Relaxed structures from a DFT study of Al(C2H5)2(dmap) adsorbed on Al/Cu-terminated η2-CuAl(001) (axes b < c < a)

They can include metastable forms and reference structures, such as a clean host or a free molecule. Learned potentials proposed many of the starting structures, and made any amorphous part.

A slab (Al73C9Cu66H22NO), relaxed in rev-vdW-DF2 with the first 96 atoms held:
172
Lattice="12.7364 0 0 -3.9308 11.6078 0 0 0 30" pbc="T T F"
Al 2.988 1.012 6
Al 9.356 1.012 6
Cu 0.957 2.48 6.026
Cu 7.325 2.48 6.026
Al 1.677 4.881 6
Al 8.045 4.881 6
Cu -0.354 6.35 6.026
Cu 6.015 6.35 6.026
Al 0.367 8.75 6
Al 6.735 8.75 6
Cu -1.664 10.219 6.026
Cu 4.704 10.219 6.026
Al 0.236 0.08 6.053
Al 6.604 0.08 6.053
Al -1.074 3.949 6.053
Al 5.294 3.949 6.053
Al -2.385 7.819 6.053
Al 3.984 7.819 6.053
Cu 3.058 3.192 7.314
Cu 9.426 3.192 7.314
Cu 1.748 7.061 7.314
Cu 8.116 7.061 7.314
Cu 0.438 10.931 7.314
Cu 6.806 10.931 7.314
Cu 5.284 1.789 7.399
Cu 11.652 1.789 7.399
Cu 3.973 5.659 7.399
Cu 10.341 5.659 7.399
Cu 2.663 9.528 7.399
Cu 9.031 9.528 7.399
Al 0.909 2.464 8.638
Al 7.277 2.464 8.638
Al -0.401 6.334 8.638
Al 5.967 6.334 8.638
Al -1.711 10.203 8.638
Al 4.657 10.203 8.638
Al 3.487 1.181 8.86
Al 9.855 1.181 8.86
Al 2.177 5.05 8.86
Al 8.545 5.05 8.86
Al 0.866 8.919 8.86
Al 7.235 8.919 8.86
Al 4.754 3.767 9.083
Al 11.123 3.767 9.083
Al 3.444 7.636 9.083
Al 9.812 7.636 9.083
Al 2.134 11.505 9.083
Al 8.502 11.505 9.083
Cu 1.69 0.572 10.321
Cu 8.059 0.572 10.321
Cu 0.38 4.442 10.321
Cu 6.748 4.442 10.321
Cu -0.93 8.311 10.321
Cu 5.438 8.311 10.321
Cu 2.605 3.039 10.406
Cu 8.974 3.039 10.406
Cu 1.295 6.908 10.406
Cu 7.663 6.908 10.406
Cu -0.015 10.777 10.406
Cu 6.353 10.777 10.406
Al 3.986 1.35 11.72
Al 10.354 1.35 11.72
Al 0.37 2.282 11.668
Al 6.738 2.282 11.668
Cu 4.707 3.75 11.694
Cu 11.075 3.75 11.694
Al 2.676 5.219 11.72
Al 9.044 5.219 11.72
Al -0.941 6.151 11.668
Al 5.427 6.151 11.668
Cu 3.397 7.62 11.694
Cu 9.765 7.62 11.694
Al 1.366 9.088 11.72
Al 7.734 9.088 11.72
Al -2.251 10.02 11.668
Al 4.117 10.02 11.668
Cu 2.086 11.489 11.694
Cu 8.455 11.489 11.694
Cu 1.75 0.593 12.982
Cu 8.119 0.593 12.982
Cu 0.44 4.462 12.982
Cu 6.808 4.462 12.982
Cu -0.87 8.331 12.982
Cu 5.498 8.331 12.982
Cu 2.666 3.059 13.067
Cu 9.034 3.059 13.067
Cu 1.355 6.928 13.067
Cu 7.723 6.928 13.067
Cu 0.045 10.798 13.067
Cu 6.413 10.798 13.067
Al 4.659 3.734 14.305
Al 11.028 3.734 14.305
Al 3.349 7.604 14.305
Al 9.717 7.604 14.305
Al 2.039 11.473 14.305
Al 8.407 11.473 14.305
Al 0.845 2.433 14.541
Al 7.21 2.432 14.548
Al -0.475 6.316 14.541
Al 5.942 6.324 14.587
Al -1.766 10.184 14.555
Al 4.63 10.207 14.589
Al 7.205 8.911 14.709
Al 3.428 1.163 14.753
Al 9.786 1.191 14.777
Al 2.104 5.028 14.791
Al 8.492 5.005 14.776
Al 0.8 8.89 14.783
Cu 11.803 1.843 16.09
Cu 5.424 1.86 16.082
Cu 4.134 5.656 16.055
Cu 10.486 5.708 16.087
Cu 4.963 8.158 16.125
Cu 2.82 9.588 16.089
Cu 9.18 9.574 16.066
Cu 1.199 0.414 16.177
Cu 7.587 0.375 16.221
Cu -0.071 4.286 16.174
Cu 6.264 4.298 16.178
Cu -1.423 8.144 16.181
Al 2.606 7.362 17.025
Al 8.977 7.359 17.141
Al 1.303 11.235 17.059
Al 7.675 11.212 17.119
Al 10.346 3.502 17.152
Cu 7.049 8.852 17.186
Cu 3.309 1.121 17.252
Cu 9.682 1.098 17.292
Al 1.389 2.635 17.293
Al 7.711 2.604 17.288
Cu 2.053 5.009 17.346
Cu 8.35 5.003 17.297
Al -0.008 6.464 17.339
Cu 0.672 8.861 17.3
Al -1.332 10.339 17.345
Al 4.104 3.475 17.454
Al 6.251 6.455 17.482
Al 4.998 10.266 17.55
O 5.249 6.533 19.117
H 5.612 3.114 19.198
Al 3.704 5.439 19.205
H 6.319 8.257 19.351
H 3.497 8.233 19.545
H 2.463 10.29 19.527
C 4.715 3.586 19.643
H 7.341 0.2 19.66
N 4.561 10.028 19.689
H 3.722 1.657 19.866
C 5.57 7.687 19.945
C 3.319 10.773 20.021
H 9.693 0.097 20.147
C 4.352 8.61 20.13
H 6.627 10.153 20.201
H 5.207 4.315 20.324
C 5.679 10.649 20.444
C 3.921 2.561 20.465
H 1.756 4.994 20.634
H 1.992 6.714 20.62
H 2.942 2.949 20.785
C 2.534 5.765 20.79
H 7.142 6.647 20.983
H 3.158 10.771 21.114
C 6.239 7.224 21.228
H 4.037 8.632 21.191
H 4.472 2.252 21.369
H 5.483 10.58 21.529
H 5.571 6.595 21.832
H 6.539 8.09 21.838
C 3.039 5.692 22.238
H 3.691 4.821 22.413
H 3.612 6.588 22.521
H 2.206 5.615 22.957

A slab (Al73C9Cu66H22NO), relaxed in rev-vdW-DF2 with the first 96 atoms held:
172
Lattice="12.7364 0 0 -3.9308 11.6078 0 0 0 30" pbc="T T F"
Al 2.988 1.012 6
Al 9.356 1.012 6
Cu 0.957 2.48 6.026
Cu 7.325 2.48 6.026
Al 1.677 4.881 6
Al 8.045 4.881 6
Cu -0.354 6.35 6.026
Cu 6.015 6.35 6.026
Al 0.367 8.75 6
Al 6.735 8.75 6
Cu -1.664 10.219 6.026
Cu 4.704 10.219 6.026
Al 0.236 0.08 6.053
Al 6.604 0.08 6.053
Al -1.074 3.949 6.053
Al 5.294 3.949 6.053
Al -2.385 7.819 6.053
Al 3.984 7.819 6.053
Cu 3.058 3.192 7.314
Cu 9.426 3.192 7.314
Cu 1.748 7.061 7.314
Cu 8.116 7.061 7.314
Cu 0.438 10.931 7.314
Cu 6.806 10.931 7.314
Cu 5.284 1.789 7.399
Cu 11.652 1.789 7.399
Cu 3.973 5.659 7.399
Cu 10.341 5.659 7.399
Cu 2.663 9.528 7.399
Cu 9.031 9.528 7.399
Al 0.909 2.464 8.638
Al 7.277 2.464 8.638
Al -0.401 6.334 8.638
Al 5.967 6.334 8.638
Al -1.711 10.203 8.638
Al 4.657 10.203 8.638
Al 3.487 1.181 8.86
Al 9.855 1.181 8.86
Al 2.177 5.05 8.86
Al 8.545 5.05 8.86
Al 0.866 8.919 8.86
Al 7.235 8.919 8.86
Al 4.754 3.767 9.083
Al 11.123 3.767 9.083
Al 3.444 7.636 9.083
Al 9.812 7.636 9.083
Al 2.134 11.505 9.083
Al 8.502 11.505 9.083
Cu 1.69 0.572 10.321
Cu 8.059 0.572 10.321
Cu 0.38 4.442 10.321
Cu 6.748 4.442 10.321
Cu -0.93 8.311 10.321
Cu 5.438 8.311 10.321
Cu 2.605 3.039 10.406
Cu 8.974 3.039 10.406
Cu 1.295 6.908 10.406
Cu 7.663 6.908 10.406
Cu -0.015 10.777 10.406
Cu 6.353 10.777 10.406
Al 3.986 1.35 11.72
Al 10.354 1.35 11.72
Al 0.37 2.282 11.668
Al 6.738 2.282 11.668
Cu 4.707 3.75 11.694
Cu 11.075 3.75 11.694
Al 2.676 5.219 11.72
Al 9.044 5.219 11.72
Al -0.941 6.151 11.668
Al 5.427 6.151 11.668
Cu 3.397 7.62 11.694
Cu 9.765 7.62 11.694
Al 1.366 9.088 11.72
Al 7.734 9.088 11.72
Al -2.251 10.02 11.668
Al 4.117 10.02 11.668
Cu 2.086 11.489 11.694
Cu 8.455 11.489 11.694
Cu 1.75 0.593 12.982
Cu 8.119 0.593 12.982
Cu 0.44 4.462 12.982
Cu 6.808 4.462 12.982
Cu -0.87 8.331 12.982
Cu 5.498 8.331 12.982
Cu 2.666 3.059 13.067
Cu 9.034 3.059 13.067
Cu 1.355 6.928 13.067
Cu 7.723 6.928 13.067
Cu 0.045 10.798 13.067
Cu 6.413 10.798 13.067
Al 4.659 3.734 14.305
Al 11.028 3.734 14.305
Al 3.349 7.604 14.305
Al 9.717 7.604 14.305
Al 2.039 11.473 14.305
Al 8.407 11.473 14.305
Al 0.838 2.439 14.538
Al 7.216 2.444 14.535
Al -0.459 6.309 14.544
Al 5.911 6.324 14.55
Al -1.782 10.18 14.547
Al 4.621 10.184 14.56
Al 7.207 8.89 14.742
Al 3.427 1.161 14.769
Al 9.799 1.184 14.77
Al 2.115 5.024 14.78
Al 8.48 5.026 14.782
Al 0.803 8.901 14.778
Cu 7.608 0.397 16.145
Cu 5.446 1.844 16.075
Cu 11.815 1.802 16.093
Cu 4.13 5.707 16.073
Cu 10.495 5.704 16.078
Cu 2.822 9.581 16.07
Cu 9.173 9.621 16.123
Cu 1.219 0.414 16.171
Cu -0.09 4.279 16.163
Cu 6.284 4.283 16.169
Cu -1.397 8.147 16.156
Cu 4.964 8.173 16.183
Al 10.368 3.485 17.144
Al 2.672 7.367 17.136
Al 9.046 7.383 17.134
Al 1.36 11.24 17.12
Al 4.001 3.509 17.165
Cu 7.078 8.874 17.231
Cu 3.337 1.13 17.275
Cu 9.711 1.104 17.296
Al 1.335 2.613 17.288
Al 7.722 2.593 17.29
Cu 2.019 4.993 17.299
Cu 8.392 4.992 17.303
Al 0.016 6.47 17.325
Al 6.392 6.485 17.308
Cu 0.712 8.857 17.3
Al -1.276 10.338 17.293
Al 5.122 10.373 17.393
Al 7.859 11.296 17.487
H 3.895 9.688 18.853
O 7.891 11.428 19.37
H 6.909 0.411 19.542
H 1.763 0.545 19.573
C 4.3 10.278 19.715
Al 6.04 11.44 19.846
H 11.101 2.777 19.863
H 7.509 8.734 19.935
H 9.321 10.046 19.944
H 2.176 10.572 20.197
C 3.122 11.14 20.196
H 8.688 1.957 20.348
C 8.89 10.995 20.321
H 4.48 9.445 20.418
C 1.188 0.413 20.501
H 0.769 1.386 20.794
C 9.58 1.524 20.834
H 6.074 8.236 20.849
C 10.683 2.591 20.869
C 7.044 8.74 20.933
H 3.285 11.528 21.213
H 1.888 0.076 21.283
H 10.32 3.56 21.251
N 6.851 10.131 21.407
H 11.532 2.294 21.505
H 7.682 8.178 21.64
C 8.164 10.767 21.643
H 9.252 1.305 21.869
H 11.906 0.131 22.126
H 8.783 10.155 22.326
H 5.076 9.695 22.471
C 6.07 10.118 22.66
H 5.957 11.143 23.033
H 6.577 9.506 23.427

A slab (Al73C9Cu66H22NO), relaxed in rev-vdW-DF2 with the first 96 atoms held:
172
Lattice="12.7364 0 0 -3.9308 11.6078 0 0 0 30" pbc="T T F"
Al 2.988 1.012 6
Al 9.356 1.012 6
Cu 0.957 2.48 6.026
Cu 7.325 2.48 6.026
Al 1.677 4.881 6
Al 8.045 4.881 6
Cu -0.354 6.35 6.026
Cu 6.015 6.35 6.026
Al 0.367 8.75 6
Al 6.735 8.75 6
Cu -1.664 10.219 6.026
Cu 4.704 10.219 6.026
Al 0.236 0.08 6.053
Al 6.604 0.08 6.053
Al -1.074 3.949 6.053
Al 5.294 3.949 6.053
Al -2.385 7.819 6.053
Al 3.984 7.819 6.053
Cu 3.058 3.192 7.314
Cu 9.426 3.192 7.314
Cu 1.748 7.061 7.314
Cu 8.116 7.061 7.314
Cu 0.438 10.931 7.314
Cu 6.806 10.931 7.314
Cu 5.284 1.789 7.399
Cu 11.652 1.789 7.399
Cu 3.973 5.659 7.399
Cu 10.341 5.659 7.399
Cu 2.663 9.528 7.399
Cu 9.031 9.528 7.399
Al 0.909 2.464 8.638
Al 7.277 2.464 8.638
Al -0.401 6.334 8.638
Al 5.967 6.334 8.638
Al -1.711 10.203 8.638
Al 4.657 10.203 8.638
Al 3.487 1.181 8.86
Al 9.855 1.181 8.86
Al 2.177 5.05 8.86
Al 8.545 5.05 8.86
Al 0.866 8.919 8.86
Al 7.235 8.919 8.86
Al 4.754 3.767 9.083
Al 11.123 3.767 9.083
Al 3.444 7.636 9.083
Al 9.812 7.636 9.083
Al 2.134 11.505 9.083
Al 8.502 11.505 9.083
Cu 1.69 0.572 10.321
Cu 8.059 0.572 10.321
Cu 0.38 4.442 10.321
Cu 6.748 4.442 10.321
Cu -0.93 8.311 10.321
Cu 5.438 8.311 10.321
Cu 2.605 3.039 10.406
Cu 8.974 3.039 10.406
Cu 1.295 6.908 10.406
Cu 7.663 6.908 10.406
Cu -0.015 10.777 10.406
Cu 6.353 10.777 10.406
Al 3.986 1.35 11.72
Al 10.354 1.35 11.72
Al 0.37 2.282 11.668
Al 6.738 2.282 11.668
Cu 4.707 3.75 11.694
Cu 11.075 3.75 11.694
Al 2.676 5.219 11.72
Al 9.044 5.219 11.72
Al -0.941 6.151 11.668
Al 5.427 6.151 11.668
Cu 3.397 7.62 11.694
Cu 9.765 7.62 11.694
Al 1.366 9.088 11.72
Al 7.734 9.088 11.72
Al -2.251 10.02 11.668
Al 4.117 10.02 11.668
Cu 2.086 11.489 11.694
Cu 8.455 11.489 11.694
Cu 1.75 0.593 12.982
Cu 8.119 0.593 12.982
Cu 0.44 4.462 12.982
Cu 6.808 4.462 12.982
Cu -0.87 8.331 12.982
Cu 5.498 8.331 12.982
Cu 2.666 3.059 13.067
Cu 9.034 3.059 13.067
Cu 1.355 6.928 13.067
Cu 7.723 6.928 13.067
Cu 0.045 10.798 13.067
Cu 6.413 10.798 13.067
Al 4.659 3.734 14.305
Al 11.028 3.734 14.305
Al 3.349 7.604 14.305
Al 9.717 7.604 14.305
Al 2.039 11.473 14.305
Al 8.407 11.473 14.305
Al 0.849 2.432 14.545
Al -0.475 6.314 14.527
Al 7.217 2.442 14.55
Al 5.91 6.311 14.552
Al -1.724 10.197 14.607
Al 4.604 10.185 14.56
Al 3.423 1.19 14.761
Al 9.785 1.163 14.783
Al 2.109 5.028 14.778
Al 8.479 5.026 14.781
Al 0.824 8.877 14.755
Al 7.169 8.894 14.782
Cu 5.432 1.833 16.081
Cu 11.799 1.846 16.076
Cu 4.12 5.707 16.077
Cu 10.494 5.705 16.069
Cu 2.809 9.582 16.078
Cu 9.182 9.577 16.073
Cu 1.222 0.372 16.207
Cu 7.571 0.408 16.182
Cu -0.095 4.28 16.172
Cu 6.274 4.278 16.169
Cu 4.959 8.146 16.171
Cu -1.413 8.173 16.187
Al 7.658 11.223 17.045
Al 3.984 3.496 17.148
Al 9.013 7.364 17.097
Al 10.35 3.505 17.166
Al 2.675 7.38 17.161
Al 1.314 11.225 17.152
Cu 3.312 1.108 17.27
Cu 9.672 1.127 17.304
Al 1.333 2.601 17.293
Al 7.681 2.604 17.331
Cu 2.015 4.992 17.299
Cu 8.377 4.99 17.305
Al 0.033 6.484 17.265
Al 6.366 6.462 17.339
Cu 0.691 8.867 17.264
Cu 7.053 8.853 17.308
Al 5.038 10.332 17.354
Al -1.36 10.293 17.583
H -3.393 11.545 19.064
H -2.048 6.617 19.396
O -1.94 10.103 19.395
H -0.33 6.939 19.624
H 8.19 9.687 19.809
C -2.915 11.05 19.934
H 2.383 1.088 20.112
C -1.309 6.935 20.153
H 8.501 7.53 20.387
H 1.537 9.357 20.433
C 8.749 10.203 20.608
H 0.851 10.974 20.593
Al -1.489 8.834 20.68
C 1.695 0.522 20.76
H -0.929 4.901 20.89
H 0.94 1.223 21.15
C 1.126 10.072 21.165
H 8.035 10.819 21.182
C -1.227 5.89 21.278
C 8.507 7.92 21.414
N 9.35 9.145 21.487
H 2.277 0.117 21.598
H 7.472 8.157 21.711
H 10.542 5.748 21.786
H 1.949 10.353 21.842
C -0.087 9.489 21.919
H -0.49 6.171 22.047
H 8.912 7.157 22.089
H 0.248 8.625 22.524
H -0.445 10.229 22.657
C 9.409 9.592 22.902
H -2.783 10.539 22.977
H 8.388 9.728 23.295
H -2.805 8.836 23.503

A slab (Al73C9Cu66H22NO), relaxed in rev-vdW-DF2 with the first 96 atoms held:
172
Lattice="12.7364 0 0 -3.9308 11.6078 0 0 0 30" pbc="T T F"
Al 2.988 1.012 6
Al 9.356 1.012 6
Cu 0.957 2.48 6.026
Cu 7.325 2.48 6.026
Al 1.677 4.881 6
Al 8.045 4.881 6
Cu -0.354 6.35 6.026
Cu 6.015 6.35 6.026
Al 0.367 8.75 6
Al 6.735 8.75 6
Cu -1.664 10.219 6.026
Cu 4.704 10.219 6.026
Al 0.236 0.08 6.053
Al 6.604 0.08 6.053
Al -1.074 3.949 6.053
Al 5.294 3.949 6.053
Al -2.385 7.819 6.053
Al 3.984 7.819 6.053
Cu 3.058 3.192 7.314
Cu 9.426 3.192 7.314
Cu 1.748 7.061 7.314
Cu 8.116 7.061 7.314
Cu 0.438 10.931 7.314
Cu 6.806 10.931 7.314
Cu 5.284 1.789 7.399
Cu 11.652 1.789 7.399
Cu 3.973 5.659 7.399
Cu 10.341 5.659 7.399
Cu 2.663 9.528 7.399
Cu 9.031 9.528 7.399
Al 0.909 2.464 8.638
Al 7.277 2.464 8.638
Al -0.401 6.334 8.638
Al 5.967 6.334 8.638
Al -1.711 10.203 8.638
Al 4.657 10.203 8.638
Al 3.487 1.181 8.86
Al 9.855 1.181 8.86
Al 2.177 5.05 8.86
Al 8.545 5.05 8.86
Al 0.866 8.919 8.86
Al 7.235 8.919 8.86
Al 4.754 3.767 9.083
Al 11.123 3.767 9.083
Al 3.444 7.636 9.083
Al 9.812 7.636 9.083
Al 2.134 11.505 9.083
Al 8.502 11.505 9.083
Cu 1.69 0.572 10.321
Cu 8.059 0.572 10.321
Cu 0.38 4.442 10.321
Cu 6.748 4.442 10.321
Cu -0.93 8.311 10.321
Cu 5.438 8.311 10.321
Cu 2.605 3.039 10.406
Cu 8.974 3.039 10.406
Cu 1.295 6.908 10.406
Cu 7.663 6.908 10.406
Cu -0.015 10.777 10.406
Cu 6.353 10.777 10.406
Al 3.986 1.35 11.72
Al 10.354 1.35 11.72
Al 0.37 2.282 11.668
Al 6.738 2.282 11.668
Cu 4.707 3.75 11.694
Cu 11.075 3.75 11.694
Al 2.676 5.219 11.72
Al 9.044 5.219 11.72
Al -0.941 6.151 11.668
Al 5.427 6.151 11.668
Cu 3.397 7.62 11.694
Cu 9.765 7.62 11.694
Al 1.366 9.088 11.72
Al 7.734 9.088 11.72
Al -2.251 10.02 11.668
Al 4.117 10.02 11.668
Cu 2.086 11.489 11.694
Cu 8.455 11.489 11.694
Cu 1.75 0.593 12.982
Cu 8.119 0.593 12.982
Cu 0.44 4.462 12.982
Cu 6.808 4.462 12.982
Cu -0.87 8.331 12.982
Cu 5.498 8.331 12.982
Cu 2.666 3.059 13.067
Cu 9.034 3.059 13.067
Cu 1.355 6.928 13.067
Cu 7.723 6.928 13.067
Cu 0.045 10.798 13.067
Cu 6.413 10.798 13.067
Al 4.659 3.734 14.305
Al 11.028 3.734 14.305
Al 3.349 7.604 14.305
Al 9.717 7.604 14.305
Al 2.039 11.473 14.305
Al 8.407 11.473 14.305
Al 0.823 2.426 14.533
Al 7.214 2.439 14.545
Al 5.904 6.315 14.546
Al 4.593 10.179 14.533
Al -0.424 6.309 14.569
Al -1.757 10.208 14.594
Al 0.833 8.911 14.729
Al 3.406 1.19 14.78
Al 9.8 1.162 14.761
Al 2.131 4.997 14.768
Al 8.476 5.03 14.776
Al 7.183 8.901 14.775
Cu 5.432 1.833 16.079
Cu 11.816 1.792 16.101
Cu 4.122 5.715 16.078
Cu 10.497 5.718 16.052
Cu -1.385 8.153 16.089
Cu 2.822 9.578 16.051
Cu 9.174 9.625 16.129
Cu 7.578 0.405 16.166
Cu -0.102 4.304 16.193
Cu 6.274 4.283 16.174
Cu 4.97 8.155 16.173
Cu 1.214 0.378 16.251
Al 10.324 3.488 17.069
Al 9.027 7.374 17.084
Al 1.373 2.629 17.236
Al 3.994 3.507 17.157
Al 2.667 7.382 17.173
Cu 0.723 8.86 17.211
Al 1.338 11.217 17.157
Cu 3.331 1.098 17.29
Cu 9.688 1.121 17.256
Al 7.686 2.597 17.325
Cu 2.006 5.021 17.284
Cu 8.381 4.996 17.294
Al 6.385 6.485 17.326
Cu 7.087 8.881 17.29
Al 5.146 10.368 17.257
Al -0.023 6.49 17.475
Al -1.336 10.271 17.51
Al 7.842 11.306 17.534
H -1.349 5.679 18.928
O -1.62 9.599 19.272
Al -0.151 8.404 19.4
H 1.458 0.238 19.531
H -0.064 2.056 19.499
H 9.106 9.239 19.501
C -0.846 6.393 19.619
N 12.112 0.012 19.688
H 10.92 1.766 19.676
C 11.915 1.448 20.016
H 0.874 5.155 20.147
H -1.763 6.803 20.091
C -2.828 9.767 20.055
C -3.178 11.262 20.145
H 7.219 9.784 20.207
H 1.927 10.611 20.197
H 6.165 11.213 20.161
C 7.162 10.853 20.45
C -0.019 5.585 20.631
H 1.809 8.221 21.024
C 0.905 8.856 21.018
H 12.011 1.597 21.106
H -0.599 4.75 21.058
C 1.309 10.336 21.07
H 0.432 11.005 21.055
H 0.86 -0.001 21.192
H -2.449 8.087 21.405
C -2.665 9.162 21.442
H 0.333 6.208 21.465
H 7.309 11.008 21.534
H 0.345 8.584 21.933
H 9.139 9.291 22.011
H -1.855 9.666 21.99
H 1.895 10.585 21.971
